DFT results

When the (100) surface of orthorhombic MgZn₂Se₂Te (space group Imm2) (6.2 Å thick film) is calculated with HISS, the E_vac − E_VBM is 6.50 eV.
We ran DFT (r2SCAN) on the (001) surface of orthorhombic intermetallic LaZrCu (space group Cmcm) (7.4 Å thick film) and found that its ⟨dNN⟩ is 2.838 Å, its geometric slab thickness excluding atomic radii is 5.020 Å and its shortest interatomic distance d_min is 2.728 Å.